Relaxed structures from a DFT study of S on O's site in HfZrO4 (Pc)

They can include metastable forms and reference structures, such as a clean host or a free molecule. Learned potentials proposed many of the starting structures, and made any amorphous part.

A periodic cell (Hf24O95SZr24), relaxed in HSE06:
144
Lattice="-5.2731 -10.1022 5.0861 -5.25 5.0511 -10.1482 5.2808 -5.0511 -10.1641" pbc="T T T"
Zr -0.109 -1.144 -17.791
O -1.406 -4.877 -16.476
O -1.376 0.195 -16.526
O -0.693 -2.186 -15.971
Hf -2.46 -6.246 -15.204
Hf 0.179 -3.874 -15.229
Hf -2.417 -1.152 -15.248
O -1.208 -4.882 -13.953
O -3.815 -0.189 -13.969
O -1.178 0.209 -14.002
O -3.855 -5.219 -13.929
O -1.917 -7.268 -13.418
O -4.564 -2.882 -13.386
O 0.702 -2.876 -13.422
O -1.917 -2.166 -13.434
S -4.777 -8.098 -13.083
Zr -0.15 -6.242 -12.683
Zr 2.463 -3.872 -12.704
Zr -2.766 -3.841 -12.666
Zr -0.144 -1.161 -12.721
Zr -2.77 1.176 -12.696
Zr -2.588 -9.024 -12.644
Zr -5.517 -5.915 -12.589
O 3.855 -4.895 -11.477
O -3.94 -10.381 -11.403
O -1.318 -9.965 -11.356
O -4.042 -5.177 -11.362
O 1.223 -5.236 -11.421
O -1.411 -4.879 -11.407
O -4.025 -0.176 -11.417
O -1.386 0.184 -11.438
O -0.688 -7.252 -10.872
O 1.924 -2.871 -10.866
O -3.337 -2.836 -10.855
O -0.71 -2.188 -10.891
O -3.329 2.167 -10.859
O -5.96 -2.159 -10.835
O -3.223 -7.984 -10.736
O -5.956 -7.11 -10.708
Hf -5.034 -8.882 -10.217
Hf 2.804 -6.239 -10.16
Hf 0.177 -3.869 -10.154
Hf -2.447 -11.312 -10.121
Hf 0.21 -8.933 -10.124
Hf -2.435 -6.238 -10.113
Hf -5.072 -3.818 -10.072
Hf -2.439 -1.158 -10.148
Hf -5.075 1.181 -10.139
O 4.035 -4.923 -8.981
O -3.837 -10.285 -8.885
O -1.189 -9.932 -8.859
O -3.812 -5.217 -8.857
O 1.437 -5.226 -8.893
O -1.186 -4.873 -8.88
O -3.831 -0.178 -8.878
O -6.458 0.187 -8.865
O -1.204 0.19 -8.899
O -6.459 -4.85 -8.841
O 3.349 -7.238 -8.353
O -1.931 -12.29 -8.315
O -4.557 -7.929 -8.329
O 0.717 -7.92 -8.329
O -7.225 -7.197 -8.272
O -1.906 -7.215 -8.3
O -4.549 -2.86 -8.298
O 0.689 -2.883 -8.339
O -7.19 -2.183 -8.335
O -1.925 -2.177 -8.346
O -4.556 2.188 -8.327
Zr -0.15 -11.291 -7.584
Zr -2.782 -8.922 -7.62
Zr 2.497 -8.908 -7.603
Zr -5.41 -6.245 -7.604
Zr -0.133 -6.222 -7.606
Zr -8.036 -3.873 -7.594
Zr -2.767 -3.865 -7.59
Zr 2.491 -3.828 -7.637
Zr -5.431 -1.169 -7.587
Zr -0.157 -1.177 -7.618
Zr -2.789 1.189 -7.601
O -9.288 -5.29 -6.377
O 1.247 -5.218 -6.353
O -1.417 0.168 -6.353
O -4.032 -10.296 -6.349
O 1.225 -10.29 -6.319
O -1.399 -9.921 -6.325
O -4.034 -5.241 -6.324
O -6.669 -4.86 -6.3
O -1.397 -4.864 -6.333
O -4.057 -0.191 -6.329
O -0.738 -12.319 -5.79
O -3.334 -7.922 -5.786
O 1.919 -7.899 -5.794
O -5.962 -7.248 -5.792
O -0.699 -7.219 -5.773
O -8.646 -2.875 -5.782
O -3.351 -2.864 -5.785
O 1.933 -2.86 -5.798
O -6.003 -2.197 -5.78
O -0.716 -2.193 -5.797
O -3.335 2.141 -5.752
Hf 0.143 -14.068 -5.218
Hf -2.471 -11.278 -5.066
Hf -5.086 -8.944 -5.095
Hf 0.189 -8.902 -5.085
Hf -7.701 -6.259 -5.07
Hf -2.451 -6.229 -5.067
Hf -5.075 -3.877 -5.066
Hf 0.185 -3.88 -5.086
Hf -2.462 -1.172 -5.078
O -3.879 -10.274 -3.822
O -1.28 -9.798 -3.816
O -9.057 -5.263 -3.84
O -3.817 -5.23 -3.797
O -6.412 -4.911 -3.775
O -1.19 -4.862 -3.809
O -3.851 -0.191 -3.803
O -1.216 0.171 -3.828
O -4.574 -7.924 -3.286
O -4.568 -2.879 -3.251
O 0.708 -2.881 -3.286
O -1.94 -2.187 -3.275
O -2.035 -12.149 -3.204
O -7.187 -7.232 -3.235
O -1.953 -7.187 -3.225
Zr -0.172 -1.214 -2.569
Zr -2.855 -8.877 -2.542
Zr -5.383 -6.266 -2.496
Zr -0.158 -6.223 -2.529
Zr -2.786 -3.875 -2.527
O -4.064 -10.272 -1.264
O -1.404 -4.856 -1.254
O -1.472 -9.816 -1.202
O -4.024 -5.24 -1.243
O -3.388 -7.877 -0.727
O -5.999 -7.275 -0.709
O -3.352 -2.881 -0.709
O -0.719 -2.194 -0.737
Hf -2.475 -11.284 0.045
Hf -5.099 -8.936 0.021
Hf -2.456 -6.217 0.012
O -3.85 -10.267 1.268
O -3.832 -5.229 1.293
O -4.58 -7.933 1.839
